DFT results

* amorphous indium gallium zinc oxide with an atomic ratio of In:Ga:Zn = 1:1:4, O atom (bonded to 1 In, 1 Ga and 1 Zn; to 1 In, 1 Ga and 2 Zn without the defect; 2.10 Å from the defect) at an O vacancy with one H 3.8 Å away (charge -1; as H on metal; the missing O was bonded to 1 In, 1 Ga and 2 Zn; the metals nearest to the vacant site are Zn at 1.6 Å, In at 1.6 Å, Zn at 2.1 Å, Zn at 2.4 Å and Ga at 2.9 Å): LAK on r2SCAN geometries (remark: such values missed their lab check; a learned potential made the glass; it may ionize in a larger cell; metals trap two of the electrons, and in HSE06 such forms are almost never as stable as charge +1) quadrupole coupling C_Q of ¹⁷O 3.24 MHz